Calculated properties

r2SCAN+rVV10 run on α-cristobalite SiO2(101) with 4.9 single silanols per nm², band of the Si-O stretch of OH bonded to Si (mixed with the bend of OH bonded to Si; one mode per cell) at the reacting site after the step O-Hf(OMe)3* → O-HfH(OMe)2* + H2C=O (earlier: Hf(OMe)4 monomer binds at O-H and loses OMe as MeOH), 1.6 nm² cell (remark: not checked against measurements; the product may have lower forms) finished: infrared intensity (per cell, field normal to the surface) = 42 km/mol
PBEsol run on 2×1-reconstructed (100) face of silicon with one hydrogen atom chemisorbed on every dimer atom, band of the antisymmetric Mo-O stretch of O bonded to Mo (one mode per cell) at the reacting site after the step Si-H* + MoO2Cl2 → Si-MoO2Cl* + HCl, 1.2 nm² cell (remark: not checked against measurements; another conformer than in r2SCAN+rVV10; the product may have lower forms) finished: infrared intensity (per cell, field normal to the surface) = 1.6 km/mol
rev-vdW-DF2 run on (0001) surface of β-Si3N4 bearing 6.0 NH2 and 6.0 NH per square nanometer, band of the N-C stretch of CH3 bonded to N (mixed with the N-C stretch of CH2 bonded to C and N; C-C stretch of CH3 bonded to C; the highest in wavenumber of 3 such; one mode per cell) at the reacting site after the step N-H* + Hf(NEtMe)4 → N-Hf(NEtMe)3* + HNEtMe, 1.5 nm² cell (remark: not checked against measurements; the product may have lower forms) finished: infrared intensity (per cell, field normal to the surface) = 1.3 km/mol
PBEsol run on clean (110) surface of molybdenum, band of the bend of CH bonded to two C and two Mo (mixed with the C-C stretch of CH bonded to two C and two Mo; the 3rd highest in wavenumber of 7 such; 2 modes per cell) at the reacting site after the step RuCp2 → Ru(C5H5)* + C5H5*, 1.1 nm² cell (remark: not checked against measurements; the product may have lower forms) finished: infrared intensity (per cell, field normal to the surface) = 0.1 km/mol